Computed values

crystal & symmetry & system & method & remark & result \\
\hline
monoclinic Ca$_3$TaO$_6$ & C2/m, No. 12 & biaxial ε$_∥$ = +4.5%, (100) plane & MS-PBEl & - & density of states within about 0.2 eV of the Fermi level 0.851 states/eV per atom \\
Cr2AuN & Pmmn & - & optB86b-vdW & not the ground state; doubtful & density of states within about 0.2 eV of the Fermi level 0.856 states/eV per atom \\
cubic SrNbF$_6$ & Fm-3m, No. 225 & under uniaxial strain of -1.2% in the [110] direction & LDA & - & density of states within about 0.2 eV of the Fermi level 1.643 states/eV per atom; energy relative to the unstrained cell 0.153 meV/atom; uniaxial stress, positive in tension -0.215 GPa \\
trigonal HgGe$_3$C$_2$ & P3m1, No. 156 & - & LDA & - & density of states within about 0.2 eV of the Fermi level 0.297 states/eV per atom \\